DFT results

crystal & space group & system & theory & share of Te p at the top of a free layer's filled states [%] & share of Bi s at the bottom of a free layer's empty states [%] & share of Bi p at the bottom of a free layer's empty states [%] & share of Cl s at the bottom of a free layer's empty states [%] & share of Cl p at the bottom of a free layer's empty states [%] & share of Te s at the bottom of a free layer's empty states [%] \\
\hline
BiTeCl & P63mc & orbitals: Bi Cl Te & r2SCAN+D4 & 58 & 1 & 70 & 3 & 1 & 10 \\